DFT-r2SCAN run on orthorhombic Al4FeTb in No. 63, no spin (remark: 4f levels left out) finished: calculated VBM–CBM gap = 0.0 eV
the RPA on the bulk modulus (on r2SCAN's orbitals) run on rhombohedral Y2TeS in No. 160 finished: RPA bulk modulus = 83.2 GPa
r2SCAN+U run on triclinic V4MgO10 in No. 2 finished: shear modulus G = 51 GPa, tensile modulus = 125 GPa
DFT-HSE06 run on ZrV2O7 in Pa-3 finished: volume = 18 A^3/atom
r2SCAN+rVV10 run on monoclinic SnMgF4 in No. 5 finished: ΔHf = -3.1 eV/atom
r2SCAN+rVV10 run on monoclinic Bi14O34S5 in No. 5 finished: density ρ = 7.67 g/cc, formation energy ΔEcp relative to the most competing phases = 41 meV atom⁻¹, cohesive energy of the solid = 4.24 eV/atom
PBEsol+DMFT at 600 K run on tetragonal GaFeMgO4 in No. 91, double counting: following, bands: pbesol, kelvin: 600 finished: DMFT fractional weight of one magnetic ion species in the states at the poorer gap edge = 42 %
DFT-r2SCAN run on hexagonal Al6Ga2Co in No. 189 finished: net spin moment = 0.0 μB/atom
DFT-r2SCAN run on tetragonal OsTi10Sb5 in No. 97 finished: volume = 18 A^3/atom
DFT-r2SCAN run on Sc2NF in R-3m finished: density ρ = 4.14 g/cc, formation energy ΔEcp relative to the most competing phases = 219 meV atom⁻¹, cohesive energy of the solid = 5.73 eV/atom, electronic density of states at the Fermi level N(EF) = 0.21 per eV per atom
GLLB-SC run on orthorhombic Si2Se in No. 63 finished: calculated minimum direct gap minus fundamental gap from GLLB-SC = 0.00 eV
r2SCAN+rVV10 run on Ag2Ga2Te3Se in C2 finished: calculated min. direct gap = 0.77 eV
vdW-DF-cx run on monoclinic NdCBr in No. 12 (remark: 4f levels left out) finished: calculated VBM–CBM gap = 0.0 eV
r2SCAN+U+rVV10 run on Mg5O2(AsO4)2 in P-1, no spin finished: density ρ = 3.71 g/cc
DFT-r2SCAN run on orthorhombic CuMn3 in No. 63 finished: ΔHf = 0.0 eV/atom
PBEsol+DMFT at 600 K with a fixed double counting run on hexagonal Ni3MnGe2 in No. 194 finished: share of the density of states projected onto magnetic ions at the poorer gap edge in dynamical mean-field theory (0 if there is no gap or a wide band sets it) = 0.00 %
DFT-r2SCAN run on tetragonal GaCu8 in No. 139, (411) facet finished: γ_surf = 1.6 J/m²
DFT-r2SCAN run on tetragonal Bi2WTi4 in No. 140 finished: volume = 21 A^3/atom
DFT-r2SCAN run on tetragonal Mg4SrGe3 in No. 123 finished: density ρ = 3.70 g/cc, formation energy ΔEcp relative to the most competing phases = 0 meV atom⁻¹, cohesive energy of the solid = 3.00 eV/atom, electronic density of states at the Fermi level N(EF) = 0.10 per eV per atom
r2SCAN+rVV10 run on tetragonal SnAl2Te in No. 122 finished: density ρ = 4.15 g/cc, formation energy ΔEcp relative to the most competing phases = 82 meV atom⁻¹, cohesive energy of the solid = 3.50 eV/atom
r2SCAN+rVV10 run on monoclinic Zr3In2Te6 in No. 12 finished: calculated VBM–CBM gap = 0.0 eV
r2SCAN+U run on rhombohedral MnMgF6 in No. 148 finished: density ρ = 3.43 g/cc, formation energy ΔEcp relative to the most competing phases = -85 meV atom⁻¹; vs measured: density = 3.39 g/cm³ (LiSbF6 type, X-ray density)
diffusion Monte Carlo on cohesion (with LDA's fixed nodes) run on RbHSeO3 in P-1 finished: atomisation energy per atom calculated with diffusion QMC = 3.65 eV/atom
DFT-r2SCAN run on tetragonal CdBeGe2P4 in No. 82, (103) facet (remark: may be polar) finished: γ_surf = 0.9 J/m²